otherwise H-passivated Si(001)-(2×1) surface, band of the umbrella of SiH3 bonded to Si (mixed with the umbrella of SiH3 bonded to Ge; one mode per cell) at the reacting site after the step Si2H6(g) → SiH3* + SiH3* (at neighbouring atoms of two dimers in one row (bare Si and bare Ge)), cell area 2.4 nm² by r2SCAN+rVV10 (remark: not checked against measurements; this method's intensities are noisy on Si and Ge, and weak ones by twofold or more; the product may have lower forms) => IIR per cell (E ⊥ surface) 200 km/mol
amorphous SiO₂ surface with 4.1 OH groups per nm², band of the antisymmetric deformation of CH3 bonded to Si (4 modes per cell) at the reacting site after the step O-H* + SiMe3(NMe2) → O-SiMe2(NMe2)* + CH4, cell area 1.5 nm² by rev-vdW-DF2 (remark: not checked against measurements; one small patch, and a learned potential made the glass; the product may have lower forms) => IIR per cell (E ⊥ surface) 10 km/mol
β-Si₃N₄(0001) surface terminated with 6.0 NH₂ and 6.0 NH per nm², band of the antisymmetric N-H stretch of NH2 bonded to Hf (one mode per cell) at the reacting site after the step N-HfCl3* + NH3 → N-HfCl2(NH2)* + HCl (earlier: HfCl4 binds at N-H and loses Cl as HCl), cell area 1.5 nm² by r2SCAN+rVV10 (remark: not checked against measurements; the product may have lower forms) => IIR per cell (E ⊥ surface) 0.0 km/mol